Simulation summary

## PdAgKI$_6$ in P$\bar{3}$1c, trigonal
HSE06 results
calculated band gap: 0.47 eV

## InRbSe$_2$ in I4/mcm, tetragonal
DD-RSH-CAM with spin-orbit coupling results
calculated band gap: 3.20 eV